Simulation summary

| compound | case | functional | remark | result |
|---|---|---|---|---|
| fluorinated monoclinic HfO2(001), with 7.6 bridging F per nm² | N atom (bonded to 2 C, and to Hf of the surface) of intact adsorbed pyridine, coverage 0.95 per nm² | r2SCAN on r2SCAN+rVV10 geometries | one of several forms of this termination; the surface is metastable, as it has a lower form | Bader charge on N in the ground state -1.36 e; Bader atomic charge q(N) in the core-hole final state, hole charge counted -1.21 e; screening electrons gained by the adsorbate with the core hole (Bader count, which overstates charge transfer) 0.14 |
| clean GaN(10-10) | N atom (bonded to N and O) of intact adsorbed N2O, 1.01 nm⁻² coverage | r2SCAN on r2SCAN+rVV10 geometries | less sure, as electrons probably drifted into a level that the hole pulls down | Bader atomic charge q(N) in the core-hole final state, hole charge counted -0.16 e; screening electrons gained by the adsorbate with the core hole (Bader count, which overstates charge transfer) 0.52 |
| clean AlN(10-10) | surface N atom (bonded to 3 Al, and to Hf of the adsorbate; 0.2 Å above the adsorbate-free surface's top heavy atom) beside reacted Hf(NEtMe)4 (split into C9H24HfN3 (on Al and N) and C3H8N (on Al)), 0.59 nm⁻² coverage | r2SCAN on r2SCAN+rVV10 geometries | other products may be lower | Bader charge on N in the ground state -2.22 e; Bader atomic charge q(N) in the core-hole final state, hole charge counted -1.69 e |
| clean TiN(100) | surface N atom (bonded to 5 Ti, and to W of the adsorbate; level with the adsorbate-free surface's top heavy atom) beside reacted WCl6 (split into Cl4W (on N and Ti) and 2 × Cl (on Ti)), 0.86 nm⁻² coverage | r2SCAN on r2SCAN+rVV10 geometries | other products may be lower | Bader charge on N in the ground state -1.72 e; Bader atomic charge q(N) in the core-hole final state, hole charge counted -1.46 e |
| H-terminated Si(100)-(2×1) (one H per dimer atom) | N atom (in a molecule with no bond to the surface; bonded to 2 C and Ta; N-C 1.44 to 1.45 Å, N-Ta 2.04 Å; one of 4 alike) of intact adsorbed Ta(NMe2)5, 0.85 nm⁻² coverage | r2SCAN on r2SCAN+rVV10 geometries | - | Bader charge on N in the ground state -1.26 e; Bader atomic charge q(N) in the core-hole final state, hole charge counted -1.20 e; screening electrons gained by the adsorbate with the core hole (Bader count, which overstates charge transfer) 0.09; spread of the N 1s initial-state shifts across like atoms (highest minus lowest) 0.10 eV |
| bare Si0.5Ge0.5(100) in the p(2×2) buckled-dimer reconstruction | N atom (in C9H17HfN2; bonded to 2 C and Hf; one of 2 alike) of reacted HfCp(NMe2)3 (split into C9H17HfN2 (on Ge) and C2H6N (on Si)), 0.82 nm⁻² coverage | r2SCAN on r2SCAN+rVV10 geometries | one random arrangement of the alloy; other products may be lower | Bader charge on N in the ground state -1.28 e; Bader atomic charge q(N) in the core-hole final state, hole charge counted -1.21 e; screening electrons gained by the adsorbate with the core hole (Bader count, which overstates charge transfer) 0.25; spread of the N 1s initial-state shifts across like atoms (highest minus lowest) 0.19 eV |
| clean (10-10) surface of wurtzite ZnO | N atom (in H3N2; bonded to 2 H and N, and to Zn of the surface) of the adsorbed product of the step N2H4 → NHNH2* + H* (N2H4 dissociates at a bond to H), 0.75 nm⁻² coverage | r2SCAN on r2SCAN+rVV10 geometries | the product may have lower forms | Bader charge on N in the ground state -0.89 e; Bader atomic charge q(N) in the core-hole final state, hole charge counted -1.01 e; screening electrons gained by the adsorbate with the core hole (Bader count, which overstates charge transfer) 0.31 |
| NH2- and NH-covered beta-phase Si3N4(10-10) (4.5 and 4.5 per nm², respectively) | N atom (bonded to 2 C and Hf; one of 4 alike) of intact adsorbed Hf(NMe2)4, 0.76 nm⁻² coverage | r2SCAN on r2SCAN+rVV10 geometries | - | Bader charge on N in the ground state -1.31 e; Bader atomic charge q(N) in the core-hole final state, hole charge counted -1.20 e; screening electrons gained by the adsorbate with the core hole (Bader count, which overstates charge transfer) 0.11; spread of the N 1s initial-state shifts across like atoms (highest minus lowest) 0.26 eV |